Computed values

Compound, Space group, System, Method, Remark, Result, experiment
monoclinic VAgF6, "C2/m, #12", -, DD-r²SCANH with spin-orbit coupling, -, calculated band-gap energy 2.81 eV, -
rhombohedral TiZr3C2N2 (01-18), "R-3m, #166", slab: large, "learned potential, on a structure that it relaxed and DFT didn't", -, "MLIP adsorption energy of H (MLIP-relaxed structure, no DFT relaxation) -0.13 eV; MLIP adsorption energy of N (MLIP-relaxed structure, no DFT relaxation) -0.29 eV; ΔE_H* − ΔE_N* (ML potential, geometry relaxed by the same potential and not by DFT) 0.17 eV", -
trigonal Sn2Cd3TeI4Br4, "P3m1, #156", -, G0W0@r²SCAN (with r²SCAN's spin-orbit coupling added), -, calculated spin-orbit-corrected G0W0 minimum direct gap 1.34 eV; calculated G₀W₀+SOC gap difference Eg(direct) − Eg(fundamental) 0.34 eV, -
ZnSi5P, P-3m1, -, r²SCAN+rVV10, -, V/N 19.7 Å3/atom, -
tetragonal Al8Ni7Sr, "P4/mmm, #123", He_i, r2SCAN, in a cell of 32 atoms, single-atom helium binding energy in the host -1.78 eV; volume change on inserting one He atom 4.9 Å^3, -
tetragonal GaZnIO6 (1 1 0), "P42nm, #102", atoms: as cut, band alignment in G0W0 (on r²SCAN's bands), -, ionization energy (G0W0) 10.11 eV; EA (G0W0) 7.21 eV, -
orthorhombic Cd8GeSi3O16, "C222, #21", -, HSE06, -, calculated band-gap energy 3.07 eV, -
Li2HoYTe4, P2/m, -, r²SCAN+rVV10, -, shear modulus 25 GPa; Young modulus 62 GPa, -
tetragonal Cu3TlO4 (0 0 1), "P4/mmm, #123", -, r²SCAN+U+rVV10, may be polar, specific surface energy 0.37 J m-2, -
Ti2Ga2O, R-3m, (01-18) surface, r2SCAN, -, specific surface energy 0.98 J m-2, -
cubic GaInRh2, "Fm-3m, #225", -, r2SCAN, -, calculated band-gap energy 0.00 eV, -
Cu56Au12Si9, R-3, (0001) surface, r2SCAN, -, specific surface energy 0.85 J m-2, -
triclinic La6Cs2Ge5Se7, "P1, #1", -, r2SCAN, -, shear modulus 17 GPa; Young modulus 43 GPa, -
orthorhombic SnZnCs2S4, "Fddd, #70", -, r²SCAN+rVV10, -, shear modulus 8 GPa; Young modulus 21 GPa, -
triclinic Ta2Ti2Mn3NaO12, "P-1, #2", -, r2SCAN, -, V/N 11.0 Å3/atom, -
Ga4Sb2O9, Pbam, -, HSE06, -, calculated band-gap energy 4.05 eV, -
monoclinic MgBi4S7, "Cm, #8", -, HSE06 with spin-orbit coupling, -, "Eg,dir − Eg (HSE06+SOC) 0.00 eV; spin–orbit lowering of the HSE06 gap Eg 0.85 eV", -
beta-Al2Te3, P21/c, -, HSE06, -, calculated direct gap Eg^dir 2.54 eV, "Al2Te3 (hexagonal, P63mc): band gap 2.3 eV"
tetragonal Pd2Zr (1 0 3), "I4/mmm, #139", -, r2SCAN, -, vacuum work function 4.05 eV, -
SrLaNiTaO6, Pc, -, r²SCAN+U, -, shear modulus 75 GPa; Young modulus 195 GPa, -
V2Ag6C, R-3m, -, r2SCAN, -, ρ_calc 9.23 g/cc; cohesion energy 3.90 eV atom⁻¹; electronic density of states at the Fermi level N(EF) 0.54 per eV per atom, -
orthorhombic TiB, "Cmmm, #65", -, r2SCAN, -, formation energy from the elements -0.74 eV atom⁻¹, TiB (Pnma): formation enthalpy -160 kJ/mol (298 K)
tetragonal AlSr3HO4, "I4/mcm, #140", -, HSE06, -, calculated band-gap energy 6.07 eV, -
tetragonal Hg4Pt3Pd (3 0 1), "P4/mmm, #123", -, PBEsol, -, vacuum work function 4.79 eV, -
orthorhombic NaRbGe2O5, "Pna21, #33", -, HSE06, -, V/N 16.3 Å3/atom, -
triclinic TcW5As12, "P-1, #2", -, r2SCAN, -, Young modulus 224 GPa, -
tetragonal Ba22Rb2Si8O39, "P4/m, #83", -, HSE06, -, calculated band-gap energy 2.09 eV, -
wurtzite BeS, -, -, r²SCAN+rVV10, -, ρ_calc 2.37 g/cc; cohesion energy 4.71 eV atom⁻¹, "BeS (F-43m): cohesive energy 4.27 eV per atom (heats of formation); BeS (ZnS type, F-43m): density 2.36 g/cm³"
monoclinic In3Ni (0 0 1), "Cm, #8", -, RPBE, relaxed again to a volume 8% larger than its try's, DFT-RPBE adsorption energy E_ads of H -0.03 eV, -
orthorhombic SnAg2BaS4, "I222, #23", -, HSE06, -, calculated band-gap energy 1.32 eV, "band gap 1.88 eV (orthorhombic, single crystal)"
tetragonal Cu2BaO4, "I41/a, #88", -, DD-r²SCANH with spin-orbit coupling, -, calculated band-gap energy 2.08 eV, -
Y4GaZrS4, I4/m, -, PBEsol, -, total magnetic moment per atom 0.00 μ_B/atom, -